- InGaSe2 (P-6m2): SevenNet-0+D3(BJ) (machine-learned potential) lowest optical phonon at the zone centre (negative if imaginary) 18.15 cm⁻¹
- SrPbZrTiO6 (P4mm, #99): HSE06 theoretical smallest direct gap 3.819 eV
- barium yttrium titanium oxide (Ba2YTi3O8) (P4/mmm, #123): PBE lattice constant a 3.992 Å, lattice constant c 11.55 Å, density 5.730 g/cm³, mean distance to the nearest neighbour 2.141 Å
- mercury zinc selenide (HgZnSe2) (P3m1, #156), +1.6% biaxial strain in the (10-10) plane: Stillinger-Weber (force field) volume 26 Å³/atom